crystal; space group; theory; remark; alloy formation enthalpy from the Pm-3m parent compounds Pd3CuO and Co3CuO [meV per atom]
Co2PdCuO; P4/mmm; LDA+U; doubtful: it includes the strain energy of another functional's geometry; -51.52